DFT results

r2SCAN ΔSCF on HSE06 geometries predicts that a Ge atom (bonded to 1 H at 1.66 Å and 4 Ge at 2.43 to 2.78 Å; bonded to the added H; 6.8 Å into the Ge from the interface) at interstitial H (charge -1; 7.8 Å into the Ge from the interface) in a stack of GeO2/Ge(001) (remark: atoms' shifts narrowly missed their lab check; one small model of the interface) has a Ge 2p BE shift (zero at the mean line inside defect-free Ge) of -0.48 eV.